DFT results

We ran transition-state theory with Eckart tunneling on ωB97M-V//ωB97X-D3(BJ) on the metathesis reaction SiHCl3 + TiCl4 → SiCl4 + TiHCl3 in the gas phase (remark: not checked against measurements) and found that its log10 of the per-collision reaction probability at 100 °C in the high-pressure limit is -23.2, its log10 of the per-collision reaction probability at 200 °C in the high-pressure limit is -19.4, its log10 of the per-collision reaction probability at 300 °C in the high-pressure limit is -17.0 and its log10 of the per-collision reaction probability at 400 °C in the high-pressure limit is -15.3.

When a Zn atom (bonded to 4 O; 3.39 Å from the defect) at interstitial H (charge -1; as a hydroxyl; nearest metals Ga at 2.7 Å, In at 2.8 Å, In at 2.8 Å, Zn at 2.9 Å and In at 2.9 Å) in amorphous InGaZnO4 is calculated with DFT (r2SCAN) (remark: not checked against measurements; a learned potential made the glass; it may ionize in a larger cell; metals trap two of the electrons, and in HSE06 such forms are almost never as stable as charge +1; without the cell's charged background, about 0.2 eV higher per unit of positive charge; with the core hole its sign may differ), the Zn 1s binding energy shift without final-state effects, relative to the Zn average in the defect-free film is -0.39 eV and the initial-state zinc 1s core-electron binding energy minus that of the same atom without the defect is -0.43 eV.

We ran r2SCAN-D4//ωB97X-D3(BJ) on the gas-phase dissociative ionization e⁻ + RuI2(CO)3 → RuI2(CO)2⁺ + CO + 2 e⁻ (remark: not checked against measurements) and found that its thermodynamic threshold energy at 0 K is 9.64 eV.

When the reaction MoCl5 → MoCl4* + Cl* (opening one of the surface's Si-O bonds) on dried amorphous SiO2 with 1.4 × 10¹⁴ free OH/cm² and strained, exposed surface Si (1.45 nm² cell) is calculated with r2SCAN+rVV10 (remark: one patch of a glass that a learned potential made; the slab has a lower form), the d(Mo–O) of the new bond in the product is 1.80 Å and the d(Cl–Si) of the new bond in the product is 2.03 Å.

We ran harmonic transition-state theory on rev-vdW-DF2 on the reaction SiCl4* → SiCl3* + Cl* on Si-terminated tetragonal MoSi2(112) precovered with 12.1 O per nm² (1.24 nm² cell) (remark: this method missed its lab check on clean surfaces' barriers; the surface itself rearranges; the layer has a lower arrangement that the search missed; may include a further rebuilding of the surface) and found that its log10 kf(200 °C) in s⁻¹ is -1.4, its log10 kf(300 °C) in s⁻¹ is 1.1 and its log10 kf(400 °C) in s⁻¹ is 2.9.

When Mn on Si's site in diamond cubic Si [Fd-3m] (net spin 4 μB at charge -1 and 5 μB at charge -2) is calculated with hybrid DFT (HSE06) (remark: such values missed their lab check), the reorganisation energy λ for q = -1, starting at the q = -2 equilibrium geometry is 0.10 eV, the Huang–Rhys S of the final charge state -1 after a vertical transition at the geometry of charge state -2 is 5.2, the effective vibrational energy ħΩ of the charge -1 state along the -1/-2 configuration coordinate is 19 meV, the reorganisation energy λ for q = -2, starting at the q = -1 equilibrium geometry is 0.10 eV, the Huang–Rhys S of the final charge state -2 after a vertical transition at the geometry of charge state -1 is 5.2 and the effective vibrational energy ħΩ of the charge -2 state along the -1/-2 configuration coordinate is 19 meV.

When a Si atom (bonded to 2 H and 2 I, and to N of the surface) of intact adsorbed SiH2I2 on β-Si3N4(0001) with 6.0 NH2 and 6.0 NH per nm² (coverage 0.67 per nm²) is calculated with r2SCAN on r2SCAN+rVV10 geometries, the Bader charge on Si in the ground state is 2.45 e, the Bader charge of Si with the core hole (hole charge included) is 1.39 e and the increase in the adsorbate's Bader electron population with the core hole (an overestimate of the charge transfer) is 0.29.

We ran DFT (r2SCAN) on the bcc W(110) / 4 atomic planes of hcp Ti(0001) / fcc Cu(111) junction (listed from the bottom up, matched at 10:9:12 surface cells, strained by up to 2.2%, each crystal's close-packed rows turned from the last one's by 0° then 29°) (remark: an idealized interface) and found that its interlayer separation d (Ti/upper Cu) is 2.25 Å and its smallest Ti–Cu nearest-neighbour separation across the upper Ti/Cu interface is 2.49 Å.

When V_O defect in amorphous In-Ga-Zn oxide, In/Ga/Zn = 1/1/4 (mean over sites) is calculated with HSE06 (relaxed in HSE06) (remark: a learned potential made the glass; probably too shallow; leaves out levels buried in the valence band, so may be too shallow; some of its traps are shallow in r2SCAN, and may ionise in a larger cell), the filled KS defect level referenced to the conduction-band minimum, charge 0 is -1.44 eV.

We ran DFT (r2SCAN) on Hf3Ni4Ge4 [Immm] (r2SCAN structure, axes a < b < c) and found that its Sharvin conductance per unit area through the (001) plane is 0.135 ×10¹⁵ S/m², its Sharvin conductance per unit area through the (100) plane is 0.237 ×10¹⁵ S/m², its Sharvin conductance per unit area through the (010) plane is 0.185 ×10¹⁵ S/m², its Sharvin conductance per unit area through the (110) plane is 0.228 ×10¹⁵ S/m², its Sharvin conductance per unit area through the (101) plane is 0.234 ×10¹⁵ S/m² and its Sharvin conductance per unit area through the (011) plane is 0.187 ×10¹⁵ S/m².

We ran PBE0-D3(BJ)//ωB97X-D3(BJ) on the gas-phase dissociation Mo(OMe)3 → Mo(OMe)2 + OCH3 (remark: not checked against measurements; a ground state's spin is unsure) and found that its BDE at 0 K is 4.12 eV.

We ran ωB97X-D3(BJ) on the gas-phase proton-transfer reaction Rh(CH2CHCH2)(CO)2 + HI → RhI(CO)2 + CH3CHCH2 and found that its new Rh–I bond length in the first product is 2.53 Å, its Mayer bond order (MBO) of the newly formed Rh–I bond in the first product is 0.92, its q_Rh (Hirshfeld, product 1) is 0.21 e, its newly formed H–C bond distance in product 2 is 1.10 Å and its MBO of the newly formed H–C bond in product 2 is 0.96.

When an In atom (bonded to 4 O; 3.80 Å from the defect) at an O vacancy (charge 0; the missing O was bonded to 3 In; nearest metals In at 1.3 Å, In at 1.9 Å, In at 2.6 Å, In at 3.6 Å and Zn at 3.8 Å) in a-InGaZnO (In:Ga:Zn = 3:1:2) is calculated with DFT (r2SCAN) (remark: such values missed their lab check, which had only other elements; a learned potential made the glass), the ¹¹⁵In quadrupolar coupling constant C_Q is 255 MHz and the asymmetry parameter η of the electric field gradient tensor is 0.63.

We ran rev-vdW-DF2 on the surface dissociation step CH2* + * → CH* + H* on Al/Co-terminated CoAl(110) (remark: this method missed its lab check) and found that its Ea from the adsorbed reactant is 0.05 eV.

When an O atom (bonded to 3 In and 1 Zn; 3.31 Å from the defect) at an O vacancy (charge 0; the missing O was bonded to 3 In and 1 Ga; nearest metals In at 1.7 Å, Ga at 1.7 Å, In at 2.6 Å, In at 2.8 Å and In at 3.5 Å) in amorphous In-Ga-Zn oxide (In:Ga:Zn = 3:1:1) is calculated with DFT (r2SCAN) (remark: not checked against measurements; a learned potential made the glass; with the core hole its sign may differ), the O 1s binding energy shift without final-state effects, relative to the O average in the defect-free film is -0.24 eV and the initial-state oxygen 1s core-electron binding energy minus that of the same atom without the defect is -0.21 eV.

We ran r2SCAN + harmonic transition-state theory on O hopping between interstitial positions in AlSc [Pm-3m] (under 1 bar each of H2O and H2, as if the solution stayed dilute and no compound formed) (remark: not checked against measurements; beyond the dilute limit, so only a formal value) and found that its log10 permeability in atoms/(m·s) at 100 °C is 24.9, its log10 permeability in atoms/(m·s) at 400 °C is 23.0 and its log10 permeability in atoms/(m·s) at 800 °C is 22.3.

When a C atom (in C5H16NSi, which has no bond to the surface; bonded to 3 H and Si; C-Si 1.86 Å) of reacted SiMe3(NMe2) (turned into C5H16NSi (with H from the slab, with no bond to the surface)) on OH-terminated anatase TiO2(001) (4.7 terminal OH nm⁻²) (coverage 0.78 per nm²) is calculated with PBEsol ΔSCF on r2SCAN+rVV10 geometries (remark: not checked against measurements; the real surface's full reconstruction is left out; other products may be lower), the C 1s core-level shift relative to C bonded to 3 H and one Si in gas-phase SiMe3(NMe2) is 1.34 eV.

When interstitial O near the interface of amorphous HfO2 on amorphous InGaZn4O7 (4.3 Å into the amorphous HfO2 from interface 1, bonded to 2 Hf + 1 O at charge +2, bonded to 3 Hf at charge -2, Fermi level at the VBM of amorphous InGaZn4O7, against O2 molecules) is calculated with DFT (r2SCAN) (remark: one site in one model; not converged with the cell's size; not checked against measurements), the ΔEf, charge state +2 is -0.03 eV, the ΔEf, charge state +1 is 0.69 eV, the ΔEf, charge state -1 is 1.53 eV and the ΔEf, charge state -2 is 2.22 eV.

We ran rev-vdW-DF2//r2SCAN+rVV10 on the reaction Al* + 3 F* + Sn(acac)2(g) → Al vacancy + AlF2(acac)(g) + SnF(acac)(g) at a top Al atom (originally bonded to 5 F) on alpha-AlF3 (01-12), 5-fold coordinated site (1.92 nm² cell) (remark: r2SCAN+rVV10 missed its lab check on which materials etch) and found that its overall reaction energy, normalized per atom removed is 3.46 eV.

We ran DFT (r2SCAN) on substitutional O on the N site in wurtzite AlN (charge -1, O relaxed off the site) and found that its O off-centering distance d_off is 0.89 Å.

When FeH2(CO) → FeH(CO) + H (gas phase) is calculated with CCSD(T)//ωB97X-D3(BJ) (remark: not checked against measurements; a ground state's spin is unsure), the BDE at 0 K is 1.87 eV.

When the Au monomer at an A step (square microfacet) on Ni(111) is calculated with transition-state theory on RPBE (remark: the same calculation in r2SCAN+rVV10 missed its lab check on barriers), the jump rate per path over the step edge to the lower terrace at 25 °C is 8.4e+06 s⁻¹, the jump rate per path over the step edge to the lower terrace at 100 °C is 8.8e+07 s⁻¹, the jump rate per path over the step edge to the lower terrace at 250 °C is 1.3e+09 s⁻¹ and the jump rate per path over the step edge to the lower terrace at 400 °C is 5.6e+09 s⁻¹.

When CCC* dissociation to C2* + C* on δ-Ni2Si(100) (Ni termination, b < a < c setting) is calculated with r2SCAN+rVV10//rev-vdW-DF2 (remark: not checked against measurements), the reaction energy relative to isolated adsorbed species, without coadsorbate interactions is -0.13 eV.

We ran r2SCAN+rVV10 on Zn0.67Mg0.33O (wurtzite, [V_O] = 6.25% of O sites, uncompensated) (stress-free, one quasi-random Zn32Mg16O45 cell) and found that its mean Z* of Zn normal to the c axis is 1.92 e, its average Born effective charge of Zn, ∥ c is 2.00 e, its mean Z* of Mg normal to the c axis is 1.94 e, its average Born effective charge of Mg, ∥ c is 1.99 e, its mean Z* of O normal to the c axis is -2.05 e and its average Born effective charge of O, ∥ c is -2.13 e.

We ran optB86b-vdW on single-layer InSe stacked on polar single-layer Al2Te3 with the α-In2Se3 structure (1×1 on 1×1 cells, the polar layer strained to fit, the polar layer's dipole away from InSe, which lies on its sixfold side) (remark: not checked against measurements) and found that its VBM relative to the vacuum level above is -5.600 eV and its E_CBM w.r.t. the vacuum above the top surface is -4.807 eV.

When the second intermediate in the aqueous cleavage of the Hf-O bond of Hf(OH)3-OHf(OH)3 (a cluster model of HfO2) by F⁻ (1 further explicit water, etchant at 1 mol/L, a path on which the metal first binds the new group; at this point: with the bond whole and a new group other than water on the metal) is calculated with B3LYP-D4/C-PCM, the Hf–O distance to the leaving group is 2.160 Å, the Hf-F bond length (entering group) is 2.010 Å and the ∠(new bond, bond to LG) is 178 degrees.

When Al,Ga-codoped t-ZrO2 (P42/nmc) with 3.12% Al and 3.12% Ga on the cation sublattice and 1.56% of O sites vacant for charge compensation (stress-free, one quasi-random Zr30AlGaO63 cell) is calculated with r2SCAN+rVV10, the effective coordination number around O is 3.2 and the d_mean(O), bond length is 2.122 Å.

We ran PBE0-D3(BJ)//ωB97X-D3(BJ) on gaseous MgHEt (name: ethylhydridomagnesium) (remark: not checked against measurements; the ion is at best metastable) and found that its adiabatic electron affinity (EA_a) is 0.22 eV and its VDE (anion) is 0.63 eV.

When the intermediate in the aqueous oxidation of the Si-Ge bond of Si(OSiH3)(GeH3)2-GeH3 (a cluster model of SiGe under its native oxide) by HO2⁻ (3 further explicit waters, etchant at 1 mol/L, multistep oxidation; at this point: adduct) is calculated with B3LYP-D4/C-PCM, the Si–Ge distance to the leaving group is 2.406 Å.

We ran r2SCAN+rVV10 on Ti(NMe2)4 adsorbed on Mo(110), with half a layer of O in threefold hollows (2×1) (coverage 0.89 per nm², intact) (remark: not checked against measurements; at best metastable, as a reacted form is lower in r2SCAN+rVV10) and found that its adsorption energy (negative if bound) is -2.24 eV.

When substitutional C on the O site in alpha-Ga2O3 [R-3c] (charge +4, C relaxed off the site, like an interstitial beside a vacancy, no free-carrier scattering, 1e20 defects/cm³) is calculated with r2SCAN + T-matrix and Boltzmann transport (remark: this method missed its lab check on dopants that give free carriers), the average phonon-defect scattering rate at 1.5 THz due to the mass difference only is 0.00068 ns⁻¹, the average phonon-defect scattering rate at 2 THz due to the mass difference only is 0.0021 ns⁻¹, the average phonon-defect scattering rate at 3 THz due to the mass difference only is 0.0091 ns⁻¹, the average phonon-defect scattering rate at 4 THz due to the mass difference only is 0.024 ns⁻¹, the average phonon-defect scattering rate at 6 THz due to the mass difference only is 0.020 ns⁻¹ and the average phonon-defect scattering rate at 8 THz due to the mass difference only is 0.26 ns⁻¹.

We ran DFT (PBEsol) on Y-doped antipolar orthorhombic Pbca ZrO2 with 6.25% Y on the cation sites and 1.56% charge-compensating O vacancies on the O sites (clamped to the polar phase's (111) plane at -3% biaxial strain, in its own lowest orientation, one quasi-random Zr30Y2O63 cell) (remark: not checked against measurements) and found that its energy relative to the polar orthorhombic Pca2_1 film is -6.7 meV per formula unit.